Simulation summary

phenacite (Be₂SiO₄), p-type conduction | r2SCAN+SOC | Seebeck coefficient at 300 K (doping 1e+18 per cm³): 716 μV/K | Seebeck coefficient at 300 K (doping 1e+19 per cm³): 518 μV/K | Seebeck coefficient at 300 K (doping 1e+20 per cm³): 324 μV/K | Seebeck coefficient at 300 K (doping 1e+21 per cm³): 154 μV/K
BaZnO2 in P3121, electrons | HSE06+SOC | Seebeck coefficient at 300 K (doping 1e+18 per cm³): -372 μV/K | Seebeck coefficient at 300 K (doping 1e+19 per cm³): -184 μV/K | Seebeck coefficient at 300 K (doping 1e+20 per cm³): -54 μV/K
Ba2Bi2O2S3 in C2/m, holes | r2SCAN+SOC | Seebeck coefficient at 300 K (doping 1e+18 per cm³): 497 μV/K | Seebeck coefficient at 300 K (doping 1e+19 per cm³): 305 μV/K | Seebeck coefficient at 300 K (doping 1e+20 per cm³): 150 μV/K | Seebeck coefficient at 300 K (doping 1e+21 per cm³): 51 μV/K
monoclinic CuAuTeSe₃ in P2₁/m, free carriers (electrons) | HSE06+SOC | Seebeck coefficient at 300 K (doping 1e+18 per cm³): -398 μV/K | Seebeck coefficient at 300 K (doping 1e+19 per cm³): -206 μV/K | Seebeck coefficient at 300 K (doping 1e+20 per cm³): -64 μV/K
monoclinic BiBO₃ in P2₁/c, free carriers (electrons) | r2SCAN+SOC | Seebeck coefficient at 300 K (doping 1e+18 per cm³): -725 μV/K | Seebeck coefficient at 300 K (doping 1e+19 per cm³): -527 μV/K | Seebeck coefficient at 300 K (doping 1e+20 per cm³): -332 μV/K | Seebeck coefficient at 300 K (doping 1e+21 per cm³): -153 μV/K
monoclinic ZrAs₂O₇ in C2/c, free carriers (electrons) | r2SCAN+SOC | Seebeck coefficient at 300 K (doping 1e+18 per cm³): -555 μV/K | Seebeck coefficient at 300 K (doping 1e+19 per cm³): -361 μV/K | Seebeck coefficient at 300 K (doping 1e+20 per cm³): -186 μV/K | Seebeck coefficient at 300 K (doping 1e+21 per cm³): -60 μV/K
monoclinic Rb₃AlO₃ in C2/m, free carriers (electrons) | r2SCAN+SOC | Seebeck coefficient at 300 K (doping 1e+18 per cm³): -376 μV/K | Seebeck coefficient at 300 K (doping 1e+19 per cm³): -188 μV/K | Seebeck coefficient at 300 K (doping 1e+20 per cm³): -56 μV/K
monoclinic PdSnS₃ in C2/m, free carriers (electrons) | HSE06+SOC | Seebeck coefficient at 300 K (doping 1e+18 per cm³): -466 μV/K | Seebeck coefficient at 300 K (doping 1e+19 per cm³): -272 μV/K | Seebeck coefficient at 300 K (doping 1e+20 per cm³): -107 μV/K | Seebeck coefficient at 300 K (doping 1e+21 per cm³): -36 μV/K
tetragonal NbP in I4₁md, p-type conduction | r2SCAN+SOC (remark: The undoped crystal's own electrons and holes change the coefficient by 10 μV/K or more up to 10²⁰ per cm³ at 300 K, up to 10²⁰ at 600 K and up to 10²¹ at 900 K, and the second set's often at heavier doping and lower temperature too. Those values, of which some even have their sign reversed, hang on the overlap, and on giving electrons and holes the same relaxation time. r2SCAN can close a real gap. HSE06 gives these bands no gap) | Seebeck coefficient at 300 K (doping 1e+18 per cm³): -25 μV/K | Seebeck coefficient at 300 K (doping 1e+19 per cm³): -21 μV/K | Seebeck coefficient at 300 K (doping 1e+20 per cm³): 34 μV/K | Seebeck coefficient at 300 K (doping 1e+21 per cm³): 33 μV/K
orthorhombic Rb₂CuVS₄ in Fddd, p-type conduction | r2SCAN+SOC (remark: The undoped crystal's own electrons and holes change the coefficient by 10 μV/K or more up to 10¹⁸ per cm³ at 900 K, and the second set's often at heavier doping and lower temperature too. Those values hang on the gap, and on giving electrons and holes the same relaxation time. r2SCAN usually makes a gap too narrow. HSE06 gives these bands a gap of 2.32 eV) | Seebeck coefficient at 300 K (doping 1e+18 per cm³): 704 μV/K | Seebeck coefficient at 300 K (doping 1e+19 per cm³): 506 μV/K | Seebeck coefficient at 300 K (doping 1e+20 per cm³): 309 μV/K | Seebeck coefficient at 300 K (doping 1e+21 per cm³): 119 μV/K
tetragonal CaRh₂Ge₂ in I4/mmm, free carriers (electrons) | r2SCAN+SOC (remark: The undoped crystal's own electrons and holes change the coefficient by 10 μV/K or more up to 10²¹ per cm³ at 300 K, up to 10²¹ at 600 K and up to 10²¹ at 900 K, and the second set's often at heavier doping and lower temperature too. Those values, of which some even have their sign reversed, hang on the overlap, and on giving electrons and holes the same relaxation time. HSE06 gives these bands no gap) | Seebeck coefficient at 300 K (doping 1e+18 per cm³): 0 μV/K | Seebeck coefficient at 300 K (doping 1e+19 per cm³): 0 μV/K | Seebeck coefficient at 300 K (doping 1e+20 per cm³): 0 μV/K | Seebeck coefficient at 300 K (doping 1e+21 per cm³): 0 μV/K
monoclinic RbCuPdSe₅ in P2₁/m, free carriers (electrons) | HSE06+SOC | Seebeck coefficient at 300 K (doping 1e+18 per cm³): -541 μV/K | Seebeck coefficient at 300 K (doping 1e+19 per cm³): -344 μV/K | Seebeck coefficient at 300 K (doping 1e+20 per cm³): -157 μV/K | Seebeck coefficient at 300 K (doping 1e+21 per cm³): -48 μV/K
monoclinic Na₂SnO₃ in C2/c, free carriers (electrons) | r2SCAN+SOC | Seebeck coefficient at 300 K (doping 1e+18 per cm³): -359 μV/K | Seebeck coefficient at 300 K (doping 1e+19 per cm³): -173 μV/K | Seebeck coefficient at 300 K (doping 1e+20 per cm³): -50 μV/K
alpha-Zn₃V₂O₈, free carriers (electrons) | r2SCAN+SOC | Seebeck coefficient at 300 K (doping 1e+18 per cm³): -740 μV/K | Seebeck coefficient at 300 K (doping 1e+19 per cm³): -542 μV/K | Seebeck coefficient at 300 K (doping 1e+20 per cm³): -343 μV/K | Seebeck coefficient at 300 K (doping 1e+21 per cm³): -145 μV/K
rhombohedral LaY₂ScSe₆ in R3, p-type conduction | r2SCAN+SOC | Seebeck coefficient at 300 K (doping 1e+18 per cm³): 472 μV/K | Seebeck coefficient at 300 K (doping 1e+19 per cm³): 282 μV/K | Seebeck coefficient at 300 K (doping 1e+20 per cm³): 143 μV/K | Seebeck coefficient at 300 K (doping 1e+21 per cm³): 70 μV/K
triclinic Bi₃NbO₇ in P-1, p-type conduction | r2SCAN+SOC | Seebeck coefficient at 300 K (doping 1e+18 per cm³): 561 μV/K | Seebeck coefficient at 300 K (doping 1e+19 per cm³): 367 μV/K | Seebeck coefficient at 300 K (doping 1e+20 per cm³): 200 μV/K | Seebeck coefficient at 300 K (doping 1e+21 per cm³): 75 μV/K